Calculated properties

Within rev-vdW-DF2, Al(CH3)Cp adsorbed on Al/Ni-terminated NiAl(110) is found to have a shortest Al–Ni bond length between adsorbate and surface of 2.43 Å, a shortest adsorbate-surface Al-Al bond length of 2.85 Å, a maximum Al-C bond length within the adsorbate of 2.54 Å and a maximum C–C bond distance in the adsorbate of 1.45 Å.